Simulation summary

Calculations on the reaction [C2H3O2]* + HfCp(OMe)3 → OMe* + [C2H3O2]Hf(C5H5)(OMe)2 (HfCp(OMe)3 = (cyclopentadienyl)trimethoxohafnium) at a full inhibitor layer of acetic acid (bound by AcOH + OH* → C2H3O2* + H2O; 3.4 per nm²) on non-crystalline SiO₂ with 4.1 surface OH groups per square nanometer (at a gas pressure of 10 Pa, in a 1.45 nm² simulation cell) with transition-state theory on optB88-vdW//r²SCAN+rVV10 (remark: not checked against measurements; one patch of a glass that a learned potential made; the slab has a lower form; with estimated vibrations) yield a log₁₀ of the net reaction rate per surface site (s⁻¹) at 150 °C, side reactions ignored of -3.7, a log₁₀ of the net reaction rate per surface site (s⁻¹) at 250 °C, side reactions ignored of -4.0 and a log₁₀ of the net reaction rate per surface site (s⁻¹) at 350 °C, side reactions ignored of -4.2.